Calculated properties

Within MACE-MPA-0 (machine-learned potential), tetragonal cesium osmium sulfide Cs3OsS4 in I4/mmm (remark: doubtful: it relaxed to a cell whose proportions differ from the given one's by over 8%) is found to have a V/N of 35.9 Å³ per atom.